Within HSEsol+SOC, tetragonal Pd2PtZr in #123 is found to have an average volume per atom of 16 Å^3/atom. Within PET-OMat-S (machine-learned potential), tetragonal GaNi2Si in #123 is found to have an average volume per atom of 12 Å^3/atom. Within GAM, Pt5Ga in Cmmm is found to have an average volume per atom of 16 Å^3/atom. monoclinic SnNi3CoY in #10 was studied in HSE06 (remark: doubtful: a missing or small moment may come from starting with too little spin, or none), where its average volume per atom equals 15 Å^3/atom.